{"compound": "diamond cubic Si", "space_group": "Fd-3m", "system": "S on Si's site next to interstitial F", "method": "HSE", "remark": "shallow levels aren't counted", "most positive stable charge state [e]": 1, "lowest stable charge state [e]": 0}
{"compound": "GaN", "system": "C-on-Ga substitution (CGa)", "method": "HSE", "remark": "shallow levels aren't counted", "most positive stable charge state [e]": 2, "lowest stable charge state [e]": 1}
{"compound": "m-O2Zr", "system": "Ta–Ca complex (TaZr–CaZr)", "method": "HSE", "remark": "the host may rearrange around Ca_Zr–Ta_Zr(+1); shallow levels aren't counted", "most positive stable charge state [e]": 1}
{"compound": "4H-CSi", "system": "Si–N complex (SiC–NC)", "method": "HSE", "remark": "shallow levels aren't counted", "most positive stable charge state [e]": 1, "lowest stable charge state [e]": -1}